## tetragonal CdCoMnSi (P4mm), biaxial ε$_∥$ = +3.6%, (100) plane
PET-OMat-S (machine-learned potential) results
strain energy: 22.52 meV atom⁻¹
average in-plane stress (tensile positive): 6.892 GPa

## monoclinic Ba$_2$Ge$_2$AsP$_3$ (C2), -0.8% uniaxial strain parallel to [001]
r2SCAN results
strain energy: 0.427 meV atom⁻¹
σ (uniaxial, tension positive): -0.617 GPa

## monoclinic Zr$_3$Pb$_2$O$_8$ (C2/m), biaxial ε$_∥$ = +0.5%, (010) plane
PBEsol results
strain energy: 0.286 meV atom⁻¹
average in-plane stress (tensile positive): 0.659 GPa

## orthorhombic Al$_3$Ga$_2$Sc$_3$P$_8$ (Cmm2), biaxial ε$_∥$ = -1.6%, (001) plane
PBEsol results
strain energy: 3.119 meV atom⁻¹
average in-plane stress (tensile positive): -1.387 GPa

## tetragonal Cu$_2$Pt$_3$Mo (P4/mmm), biaxial ε$_∥$ = +0.5%, (001) plane
PET-OMAD-S (machine-learned potential) results
strain energy: 0.484 meV atom⁻¹
average in-plane stress (tensile positive): 1.102 GPa

## Ge2N2O (Cmc21), +1.5% uniaxial strain along [100]
PET-MAD-S 1.6 (machine-learned potential) results
strain energy: 1.584 meV atom⁻¹
σ (uniaxial, tension positive): 2.475 GPa

## rhombohedral Ti$_2$BiNaO$_6$ (R3), biaxial ε$_∥$ = +2.4%, (0001) plane
PET-OMAD-S (machine-learned potential) results
strain energy: 12.48 meV atom⁻¹
average in-plane stress (tensile positive): 6.892 GPa

## triclinic Pt$_2$SnZrSe$_8$ (P1), biaxial ε$_∥$ = +2%, (001) plane
r2SCAN+rVV10 results
strain energy: 4.908 meV atom⁻¹
average in-plane stress (tensile positive): 1.642 GPa

## tetragonal Sn$_8$GePb$_7$ (P$\bar{4}$), biaxial ε$_∥$ = -2.4%, (110) plane
PBEsol results
remark: doubtful
strain energy: 8.504 meV atom⁻¹

## UWN4 (P4/mmm), +1.5% biaxial strain in the (001) plane, other dimensions held
SevenNet-l3i5 (machine-learned potential) results
strain energy: 11.13 meV atom⁻¹
average in-plane stress (tensile positive): 10.60 GPa

## tetragonal Cr$_2$HgO$_4$ (I4$_1$/amd), under biaxial strain of -3% in the (100) plane, other dimensions fixed
r2SCAN results
remark: doubtful
strain energy: 27.47 meV atom⁻¹

## tetragonal Cr$_3$C$_2$ (P4/mbm), under biaxial strain of +1.5% in the (110) plane, other dimensions fixed
PET-OMAD-S (machine-learned potential) results
strain energy: 8.347 meV atom⁻¹
average in-plane stress (tensile positive): 10.42 GPa

## orthorhombic PdPtSi (Amm2), +3% uniaxial strain parallel to [100]
PET-OMat-S (machine-learned potential) results
strain energy: 4.019 meV atom⁻¹
σ (uniaxial, tension positive): 3.061 GPa

## spinel Ga$_2$ZnO$_4$ (Fd$\bar{3}$m), -0.8% uniaxial strain parallel to [001]
PET-OMAD-S (machine-learned potential) results
strain energy: 0.313 meV atom⁻¹
σ (uniaxial, tension positive): -1.198 GPa

## hexagonal InZnCe (P6$_3$/mmc), biaxial ε$_∥$ = +2.25%, (11$\bar{2}$0) plane
SevenNet-0 (machine-learned potential) results
strain energy: 3.263 meV atom⁻¹
average in-plane stress (tensile positive): 0.963 GPa

## trigonal Bi$_4$InSe$_7$ (P$\bar{3}$m1), under biaxial strain of +2% in the (0001) plane, other dimensions fixed
r2SCAN+D3(BJ) results
strain energy: 6.199 meV atom⁻¹
average in-plane stress (tensile positive): 1.755 GPa

## rhombohedral Hg$_5$Se$_4$Te (R3m), biaxial ε$_∥$ = -3%, (0001) plane
r2SCAN results
strain energy: 13.68 meV atom⁻¹
average in-plane stress (tensile positive): -2.363 GPa

## orthorhombic Al$_2$InSc$_3$N$_6$ (Amm2), +1.2% uniaxial strain parallel to [010]
PET-OMAD-S (machine-learned potential) results
strain energy: 1.368 meV atom⁻¹
σ (uniaxial, tension positive): 3.301 GPa

## tetragonal Co$_8$RhPt (P4/m), under biaxial strain of +3% in the (001) plane, other dimensions fixed
SevenNet-l3i5 (machine-learned potential) results
strain energy: 22.89 meV atom⁻¹
average in-plane stress (tensile positive): 9.847 GPa

## orthorhombic Al$_3$TaTi$_2$ (Cmmm), -3.6% uniaxial strain parallel to [100]
PET-MAD-S 1.6 (machine-learned potential) results
strain energy: 4.889 meV atom⁻¹
σ (uniaxial, tension positive): -2.753 GPa

## tetragonal Ta$_2$HgO$_6$ (P4$_2$/mnm), biaxial ε$_∥$ = +1.5%, (001) plane
SevenNet-l3i5 (machine-learned potential) results
strain energy: 4.200 meV atom⁻¹
average in-plane stress (tensile positive): 3.405 GPa

## K2NiF4-type SnBa$_2$O$_4$, shear strain of +4.5% between the [110] and [001] directions
r2SCAN results
strain energy: 4.594 meV atom⁻¹
tangential stress: 1.989 GPa

## wolframite-type WMgO$_4$ (P2/c), +0.75% uniaxial strain parallel to [100]
PET-OMAD-S+D3(BJ) (machine-learned potential) results
strain energy: 0.288 meV atom⁻¹
σ (uniaxial, tension positive): 1.148 GPa

## orthorhombic Bi$_4$AuPd$_5$ (Immm), shear strain of +2.25% between the [010] and [001] directions
PET-OMAD-S (machine-learned potential) results
strain energy: 0.475 meV atom⁻¹
tangential stress: 0.380 GPa